orthorhombic Na₄C₄PN₃ (space group #42) / PBEsol (remark: doubtful: the cell and its end members may not have kept one structure) / formation energy referenced to the Pmmn phases of NaCN and NaCP: 55.94 meV/atom